Calculated properties

| crystal | symmetry | system | method | remark | result |
|---|---|---|---|---|---|
| (100) Hg3Te2Br2 surface | I2_13 | terminated by half a layer of Br over half a layer of Hg, half a layer of Br and Hg | r2SCAN+rVV10 | - | calculated surface bandgap Eg 1.34 eV |
| Ba4MgSi2N6 | Fddd | Mg vacancy | HSE06 | - | (0/−1) thermodynamic transition level above the valence band edge 0.71 eV; (0/−1) thermodynamic transition level below the conduction band edge 1.85 eV; (−1/−2) thermodynamic transition level above the valence band edge 0.96 eV; (−1/−2) thermodynamic transition level below the conduction band edge 1.59 eV |
| In2SbAs | I-42d | (110) surface, ending in In over SbAs | r2SCAN+rVV10 | - | surface energy σ 0.61 J m⁻² |
| (100) TiCsF4 surface | P4/nmm | terminated by CsF over F and, on the other side, terminated by F over TiF | r2SCAN+U | - | surface energy averaged over both terminations 0.49 J m⁻²; height of occupied surface states above the valence-band maximum (VBM) 0.15 eV; isotropic part of the mean tensile surface stress -0.3 N/m |
| NaCsTe | P4/nmm | Tm_Na | DD-RSH-CAM | further charges may be stable; 4f levels left out | (+2/+1) thermodynamic transition level above the valence band edge 2.90 eV; (+2/+1) thermodynamic transition level below the conduction band edge 0.92 eV |
| Ga2O3 | Pbcn | Si on Ga's site, in the growth that favours it most | r2SCAN with HSE06 band edges | - | formation energy at the VBM for charge state +1 -2.07 eV; formation energy at the VBM for charge state 0 2.21 eV |
| (100) CoNa3O3 surface | P-1 | terminated by Na over Co | r2SCAN+U | - | surface energy σ 0.68 J m⁻² |
| trigonal tellurium | P3_121 | N_Te, at the defect's most favorable μ limit | r2SCAN+rVV10 with HSE06 band edges | - | defect formation energy at mid-gap 3.55 eV |